DFT results

| Formula | Space group | Method | Calculated band gap [eV] |
|---|---|---|---|
| Ba₄SiGe₃N₈ | P4̄ | PBEsol+D3(BJ) | 2.34 |